Simulation summary

Task: estimate the GGA-PBEsol result for N substituting for O (next to 2 Ga) in InGaO3 in R32 (1 in 24).
Answer: substitution energy 4.65 eV

Task: estimate the LAK result for substitutional As on the Si site (next to 1 Mo, 5 Pt and 2 Si) in MoPt2Si3 in Pmc2_1, #26 (1 in 12) (remark: doubtful: it includes the strain energy of another functional's geometry).
Answer: substitution energy 1.04 eV

Q: What does SCAN give for substitutional Zn on the Li site (11-fold site) in Li2Si in R-3m, #166 (1 in 16)?
A: The substitution energy is 0.46 eV.

Q: What does AM05 give for Ag substituting for Li in LiHg3 in P63/mmc (under +1.2% of biaxial strain in the (0001) plane, 1 in 6) (remark: doubtful: it includes the strain energy of another functional's geometry)?
A: The substitution energy is 0.95 eV.